Calculations on indium on the zinc site in Zn4Cu8Ca [C2/m] (1-in-8 replacement) with PBEsol yield a DOS within ~0.4 eV of EF of 0.354 states/eV per atom. With r2SCAN+SOC, we obtain for Sc substituting for Ta (site 1 of 2) in Ta3NbW4 [Pmmm] (16.7% Sc) a DOS within ~0.4 eV of EF of 0.857 states/eV per atom. Calculations on Hg2Cd5MgTe8 [Pm] with HSE06 yield a DOS within ~0.4 eV of EF of 0.244 states/eV per atom. With r2SCAN+SOC, we obtain for VWNb3C5 [R3m] a DOS within ~0.4 eV of EF of 0.449 states/eV per atom. Calculations on the neutral tungsten vacancy (next to 4 Mo and 4 W) in Mo2W5 [R-3m] (28-site supercell) with rMS-RPBEl yield a DOS within ~0.4 eV of EF of 0.513 states/eV per atom. With LDA, we obtain for MgCu2-type Ni2Yb a DOS within ~0.4 eV of EF of 0.702 states/eV per atom. With PBEsol, we obtain for boron on the phosphorus site (next to 4 Sc, 4 Ti and 1 Zr) in Ti2ZrScP2 [I4mm] (1-in-10 replacement) a DOS within ~0.4 eV of EF of 0.779 states/eV per atom. Calculations on Ga3In4Te6Se [P-1] with SOGGA yield a DOS within ~0.4 eV of EF of 0.434 states/eV per atom. With r2SCAN, we obtain for IrTi2WO8 [Cmm2] a DOS within ~0.4 eV of EF of 0.211 states/eV per atom. Calculations on Ni substituting for Ru (8-fold site) in Ru2RhCoAl4 [R3m] (1 in 8) with HSE06 yield a DOS within ~0.4 eV of EF of 0.201 states/eV per atom. With r2SCAN-L, we obtain for tin on the gallium site in Ga2InBa5 [Fmmm] (1-in-8 replacement) a DOS within ~0.4 eV of EF of 1.095 states/eV per atom. Calculations on neutral tin on the cobalt site (10-fold site) in SnCoHf [P-62c] (36-site supercell) with WC yield a DOS within ~0.4 eV of EF of 0.441 states/eV per atom. With r2SCAN, we obtain for zirconium on the tantalum site in Co5Ta [Cmmm] (1-in-6 replacement) a DOS within ~0.4 eV of EF of 0.711 states/eV per atom, a spin polarization near the Fermi level of -55.54 %, a M_tot per cell of 39.13 Bohr magnetons and a largest on-site spin moment of 1.770 Bohr magnetons. With HSE06, we obtain for arsenic on the selenium site (next to 3 Cu and 1 Ge) in orthorhombic copper germanium selenide (1-in-15 replacement) a DOS within ~0.4 eV of EF of 0.145 states/eV per atom. Calculations on iridium on the cobalt site in PtCo4Ti [F-43m] (1-in-16 replacement) with BLYP (remark: doubtful) yield a DOS within ~0.4 eV of EF of 1.317 states/eV per atom, a spin polarization near the Fermi level of -60.52 %, a M_tot per cell of 21.16 Bohr magnetons and a largest on-site spin moment of 1.497 Bohr magnetons. Calculations on the neutral silicon vacancy (4-fold site) in InAu4Sr2Si3 [P-4m2] (30-site supercell) with r2SCAN yield a DOS within ~0.4 eV of EF of 0.423 states/eV per atom.